r²SCAN run on NiCo₃Fe₂ (Cmmm, orthorhombic) finished: nearest neighbours (Fe–Co) = 2.42 Å, nearest neighbours (Co–Ni) = 2.44 Å
r²SCAN+U run on Fe₂CaO₄ (Pnma, orthorhombic) finished: effective density of valence states at 300 K = 1.3e+20 per cm³, distance to the next valence band of its spin = 0.00 eV, distance to the valence top of the other spin = 0.15 eV
r²SCAN run on Zn₂Pd (C2/c, monoclinic) finished: reflectance (450 nm) = 51 %, reflectance (550 nm) = 62 %, reflectance (633 nm) = 63 %, reflectance (650 nm) = 64 %
r²SCAN run on PuCe₂Ba₃O₉ (P3̄m1, trigonal) finished: net magnetic moment = 0.3 μB/atom